Simulation summary

At the HSE06 level, a boron–nitrogen divacancy (VB–VN) in h-BN [No. 194] (at the measured lattice, charge -1, spin 1/2, about C2v symmetry, nucleus: B with 3 N at 1.43 to 1.45 Å, 3.78 Å from the atom with the most spin, mean of 2 alike) shows a C$_{Q}$(¹¹B) of 3.69 MHz, an asymmetry of the EFG tensor of 0.10, an integrated spin magnetization in the atom's Voronoi volume of 0.001 electrons and a p contribution to the site's PAW-sphere spin magnetisation of 0.001 electrons.